Computed values

[PBEsol on HSE06 geometries] β-carborundum, point defect Au_{Si}, 3C polytype, charge -1, spin 1, about C3v symmetry, nucleus: C with 3 Si at 1.81 to 1.82 Å and 1 Au at 2.11 Å, 2.11 Å from the atom with the most spin (remark: the ground state is unsure): isotropic ¹³C hyperfine coupling a = -1.65 MHz, axial ¹³C hyperfine coupling b (A∥ = a + 2b) = -0.64 MHz, net spin on the atom (in its Voronoi cell) = 0.054 electrons